crystal & space group & system & theory & remark & result \\
\hline
S₂Te₂VW & #156 & biaxially strained by +3% in the (0001) plane & DFT (PBE) & doubtful: it includes the strain energy of another functional's geometry & energy difference ΔE with respect to the unstrained lattice -8.959 meV/atom \\
CuPt-ordered GaInSb₂ & #160 & biaxially strained by +1.5% in the (0001) plane & DFT (PBEsol) & - & energy difference ΔE with respect to the unstrained lattice 3.942 meV/atom; avg. in-plane stress (+ = tension) 1.346 GPa \\
Mn₃NPt & #166 & biaxially strained by +3% in the (101̄0) plane & DFT (PBEsol) & doubtful & energy difference ΔE with respect to the unstrained lattice 15.24 meV/atom \\
Bi₂CaO₆Sn & #148 & biaxially strained by +1.5% in the (0001) plane & MACE-MPA-0+D3(BJ) (machine-learned potential) & - & energy difference ΔE with respect to the unstrained lattice 4.668 meV/atom; avg. in-plane stress (+ = tension) 3.206 GPa \\